Simulation summary

Q: What does HSE06 (partly with r²SCAN force constants) + T-matrix and Boltzmann transport give for interstitial Li in monoclinic HfO2 (P21/c) (charge +1, no free-carrier scattering, 1e20 defects/cm³, 300 K, relaxation-time approximation) (remark: the same calculation in r2SCAN missed its lab check on dopants that give free carriers; the defect's scattering is probably a little low; the host's anharmonic force constants fit less well than usual; rough, as an atom is too loosely held to be harmonic)?
A: The cut-off frequency below which phonon modes account for 50% of the lattice heat conduction is 2.2 THz and the phonon MFP at 50% thermal conductivity accumulation is 42 nm.

Q: What does HSE06 (partly with r²SCAN force constants) + T-matrix and Boltzmann transport give for the point defect Mo_Al in wurtzite AlN (No. 186) (+3 charge state, 1 × 10²⁰ defects per cm³, at 300 K within the relaxation time approximation, excluding scattering by free carriers) (remark: the same calculation in r2SCAN missed its lab check on dopants that give free carriers; the defect's scattering is probably a little low; from a small supercell, whose images affect the defect strongly)?
A: The cut-off frequency below which phonon modes account for 50% of the lattice heat conduction is 2.8 THz and the phonon MFP at 50% thermal conductivity accumulation is 620 nm.

Task: estimate the r²SCAN + T-matrix and Boltzmann transport result for the point defect Sn_Ga in zinc-blende GaP (+1 charge state, 1 × 10²⁰ defects per cm³, at 300 K within the relaxation time approximation, excluding scattering by free carriers) (remark: this method missed its lab check on dopants that give free carriers; the defect's scattering is probably a little low).
Answer: cut-off frequency below which phonon modes account for 50% of the lattice heat conduction 1.7 THz and phonon MFP at 50% thermal conductivity accumulation 610 nm

Q: What does r²SCAN + T-matrix and Boltzmann transport give for the point defect As_O in β-Ga2O3 (As off-center from the threefold O site adjoining two tetrahedrally coordinated Ga, charge state -1, 1×10²⁰ defects cm⁻³, 300 K, BTE-RTA excluding scattering by free carriers) (remark: this method missed its lab check on dopants that give free carriers; the defect's scattering is probably a little low)?
A: The cut-off frequency below which phonon modes account for 50% of the lattice heat conduction is 2.0 THz and the phonon MFP at 50% thermal conductivity accumulation is 84 nm.

Q: What does PBEsol (partly with r²SCAN force constants) + T-matrix and Boltzmann transport give for the point defect Ca_Zn in wurtzite ZnO (No. 186) (uncharged defects at 1E20/cm3, 300 K, relaxation-time approx.) (remark: the same calculation in r2SCAN missed its lab check)?
A: The cut-off frequency below which phonon modes account for 50% of the lattice heat conduction is 2.0 THz and the phonon MFP at 50% thermal conductivity accumulation is 110 nm.

Q: What does r²SCAN + T-matrix and Boltzmann transport give for the point defect Hf_Be in alpha-BeO (+2 charge state, 1 × 10²⁰ defects per cm³, at 300 K within the relaxation time approximation, excluding scattering by free carriers) (remark: this method missed its lab check on dopants that give free carriers; the defect's scattering is probably a little low; rough, as an atom is too loosely held to be harmonic)?
A: The cut-off frequency below which phonon modes account for 50% of the lattice heat conduction is 11 THz and the phonon MFP at 50% thermal conductivity accumulation is 33 nm.

Q: What does PBEsol (partly with r²SCAN force constants) + T-matrix and Boltzmann transport give for the point defect S_As in cubic AlAs (+1 charge state, 1 × 10²⁰ defects per cm³, at 300 K within the relaxation time approximation, excluding scattering by free carriers) (remark: the same calculation in r2SCAN missed its lab check on dopants that give free carriers; the defect's scattering is probably a little low)?
A: The cut-off frequency below which phonon modes account for 50% of the lattice heat conduction is 1.6 THz and the phonon MFP at 50% thermal conductivity accumulation is 470 nm.

Task: estimate the HSE06 (partly with r²SCAN force constants) + T-matrix and Boltzmann transport result for Mg on Ga's site in zinc-blende GaAs (F-43m) (charge -1, no free-carrier scattering, 1e20 defects/cm³, 300 K, relaxation-time approximation) (remark: the same calculation in r2SCAN missed its lab check on dopants that give free carriers; the defect's scattering is probably a little low).
Answer: cut-off frequency below which phonon modes account for 50% of the lattice heat conduction 1.6 THz and phonon MFP at 50% thermal conductivity accumulation 200 nm

Task: estimate the r²SCAN + T-matrix and Boltzmann transport result for Y on Si's site in 4H-SiC (P63mc) (4H polytype, quasi-cubic (k) Si site, charge -1, no free-carrier scattering, 1e20 defects/cm³, 300 K, relaxation-time approximation) (remark: this method missed its lab check on dopants that give free carriers; the defect's scattering is probably a little low).
Answer: cut-off frequency below which phonon modes account for 50% of the lattice heat conduction 2.6 THz and phonon MFP at 50% thermal conductivity accumulation 960 nm

Q: What does r²SCAN + T-matrix and Boltzmann transport give for the point defect F_i in c-BN (+1 charge state, 1 × 10²⁰ defects per cm³, at 300 K within the relaxation time approximation, excluding scattering by free carriers) (remark: this method missed its lab check on dopants that give free carriers; the defect's scattering is probably a little low)?
A: The cut-off frequency below which phonon modes account for 50% of the lattice heat conduction is 8.2 THz and the phonon MFP at 50% thermal conductivity accumulation is 260 nm.

Q: What does r²SCAN + T-matrix and Boltzmann transport give for the point defect Cu_i in cubic diamond (C) (+1 charge state, 1 × 10²⁰ defects per cm³, at 300 K within the relaxation time approximation, excluding scattering by free carriers) (remark: this method missed its lab check on dopants that give free carriers; may not be converged in the phonon mesh; rough, as a distortion around the defect is nearly unstable)?
A: The cut-off frequency below which phonon modes account for 50% of the lattice heat conduction is 11 THz and the phonon MFP at 50% thermal conductivity accumulation is 110 nm.

Q: What does HSE06 (partly with r²SCAN force constants) + T-matrix and Boltzmann transport give for the point defect N_Si in diamond cubic Si (+1 charge state, 1 × 10²⁰ defects per cm³, at 300 K within the relaxation time approximation, excluding scattering by free carriers) (remark: the same calculation in r2SCAN missed its lab check on dopants that give free carriers)?
A: The cut-off frequency below which phonon modes account for 50% of the lattice heat conduction is 1.9 THz and the phonon MFP at 50% thermal conductivity accumulation is 1300 nm.

Q: What does HSE06 (partly with r²SCAN force constants) + T-matrix and Boltzmann transport give for the point defect Sb_Al in zinc-blende AlP (No. 216) (+2 charge state, 1 × 10²⁰ defects per cm³, at 300 K within the relaxation time approximation, excluding scattering by free carriers) (remark: the same calculation in r2SCAN missed its lab check on dopants that give free carriers; the defect's scattering is probably a little low)?
A: The cut-off frequency below which phonon modes account for 50% of the lattice heat conduction is 3.4 THz and the phonon MFP at 50% thermal conductivity accumulation is 69 nm.

Task: estimate the HSE06 (partly with r²SCAN force constants) + T-matrix and Boltzmann transport result for Te on Sb's site in zinc-blende GaSb (F-43m) (charge +1, no free-carrier scattering, 1e20 defects/cm³, 300 K, relaxation-time approximation) (remark: the same calculation in r2SCAN missed its lab check on dopants that give free carriers; the defect's scattering is probably a little low).
Answer: cut-off frequency below which phonon modes account for 50% of the lattice heat conduction 1.2 THz and phonon MFP at 50% thermal conductivity accumulation 650 nm

Q: What does PBEsol (partly with r²SCAN force constants) + T-matrix and Boltzmann transport give for the point defect Fe_Ga in hexagonal GaN (neutral defect with 5 unpaired electrons, concentration 1 × 10²⁰ cm⁻³, T = 300 K, RTA) (remark: the same calculation in r2SCAN missed its lab check; leaves out scattering by the defect's spin or reorientation)?
A: The cut-off frequency below which phonon modes account for 50% of the lattice heat conduction is 3.0 THz and the phonon MFP at 50% thermal conductivity accumulation is 390 nm.

Q: What does HSE06 (partly with r²SCAN force constants) + T-matrix and Boltzmann transport give for the point defect As_B in zinc-blende BP (No. 216) (charge state +1, 1 unpaired electron, free-carrier scattering neglected, defect concentration 1 × 10²⁰ cm⁻³, T = 300 K, RTA) (remark: the same calculation in r2SCAN missed its lab check on dopants that give free carriers; leaves out scattering by the defect's spin or reorientation; from a small supercell, whose images affect the defect strongly)?
A: The cut-off frequency below which phonon modes account for 50% of the lattice heat conduction is 3.7 THz and the phonon MFP at 50% thermal conductivity accumulation is 170 nm.

Q: What does r²SCAN + T-matrix and Boltzmann transport give for the point defect Fe_i in zinc-blende Ge0.5Si0.5 (ordered model, charge state 0, 2 unpaired spins, defect density 1e20 cm^-3, relaxation time approximation at 300 K) (remark: this method missed its lab check; leaves out scattering by the defect's spin or reorientation; the real, disordered material conducts heat much less well)?
A: The cut-off frequency below which phonon modes account for 50% of the lattice heat conduction is 1.7 THz and the phonon MFP at 50% thermal conductivity accumulation is 800 nm.

Task: estimate the HSE06 (partly with r²SCAN force constants) + T-matrix and Boltzmann transport result for the point defect C_N in beta-Si3N4 (No. 176) (2c (on the threefold axis) N site, neutral, 1 unpaired electron, 1e20 defects/cm³, 300 K, relaxation-time approximation) (remark: the same calculation in r2SCAN missed its lab check; leaves out scattering by the defect's spin or reorientation; this method makes the pure crystal's conductivity far too high).
Answer: cut-off frequency below which phonon modes account for 50% of the lattice heat conduction 4.7 THz and phonon MFP at 50% thermal conductivity accumulation 270 nm

Q: What does PBEsol (partly with r²SCAN force constants) + T-matrix and Boltzmann transport give for the point defect H_i in corundum (Al2O3) (-1 charge state, 1 × 10²⁰ defects per cm³, at 300 K within the relaxation time approximation, excluding scattering by free carriers) (remark: the same calculation in r2SCAN missed its lab check on dopants that give free carriers; the defect's scattering is probably a little low)?
A: The cut-off frequency below which phonon modes account for 50% of the lattice heat conduction is 4.4 THz and the phonon MFP at 50% thermal conductivity accumulation is 55 nm.

Task: estimate the r²SCAN + T-matrix and Boltzmann transport result for the point defect Ni_i in cubic AlSb (uncharged defects at 1E20/cm3, 300 K, relaxation-time approx.) (remark: this method missed its lab check).
Answer: cut-off frequency below which phonon modes account for 50% of the lattice heat conduction 1.1 THz and phonon MFP at 50% thermal conductivity accumulation 490 nm

Q: What does PBEsol (partly with r²SCAN force constants) + T-matrix and Boltzmann transport give for P on O's site in ZnInGaO4 (R3m) (ordered model, (3 Ga + 1 Zn)-coordinated O site, charge -1, no free-carrier scattering, 1e20 defects/cm³, 300 K, relaxation-time approximation) (remark: the same calculation in r2SCAN missed its lab check on dopants that give free carriers; the defect's scattering is probably a little low; the real, disordered material conducts heat much less well)?
A: The cut-off frequency below which phonon modes account for 50% of the lattice heat conduction is 1.3 THz and the phonon MFP at 50% thermal conductivity accumulation is 290 nm.

Task: estimate the PBEsol (partly with r²SCAN force constants) + T-matrix and Boltzmann transport result for the point defect La_In in zinc-blende InP (uncharged defects at 1E20/cm3, 300 K, relaxation-time approx.) (remark: the same calculation in r2SCAN missed its lab check; from a small supercell, whose images affect the defect strongly).
Answer: cut-off frequency below which phonon modes account for 50% of the lattice heat conduction 1.6 THz and phonon MFP at 50% thermal conductivity accumulation 160 nm

Q: What does r²SCAN + T-matrix and Boltzmann transport give for the point defect F_O in rutile SnO2 (No. 136) (+1 charge state, 1 × 10²⁰ defects per cm³, at 300 K within the relaxation time approximation, excluding scattering by free carriers) (remark: this method missed its lab check on dopants that give free carriers; the defect's scattering is probably a little low)?
A: The cut-off frequency below which phonon modes account for 50% of the lattice heat conduction is 2.9 THz and the phonon MFP at 50% thermal conductivity accumulation is 79 nm.

Q: What does PBEsol (partly with r²SCAN force constants) + T-matrix and Boltzmann transport give for the point defect Au_Mg in magnesium oxide MgO (No. 225) (charge state +1, 2 unpaired electrons, free-carrier scattering neglected, defect concentration 1 × 10²⁰ cm⁻³, T = 300 K, RTA) (remark: the same calculation in r2SCAN missed its lab check on dopants that give free carriers; the defect's scattering is probably a little low; leaves out scattering by the defect's spin or reorientation)?
A: The cut-off frequency below which phonon modes account for 50% of the lattice heat conduction is 7.1 THz and the phonon MFP at 50% thermal conductivity accumulation is 19 nm.

Q: What does r²SCAN + T-matrix and Boltzmann transport give for the point defect Al_In in c-In2O3 (In(S6) site, q = +2, without phonon-carrier scattering, n_def = 1e20 cm⁻³, T = 300 K, RTA) (remark: this method missed its lab check on dopants that give free carriers; the defect's scattering is probably a little low)?
A: The cut-off frequency below which phonon modes account for 50% of the lattice heat conduction is 1.2 THz and the phonon MFP at 50% thermal conductivity accumulation is 180 nm.